DFT results

A (010)-oriented surface of IrV2Te6 in C2/m (film thickness 4.0 Å) was studied in GGA-PBEsol, where its magnetization M equals 0.2 μB per atom.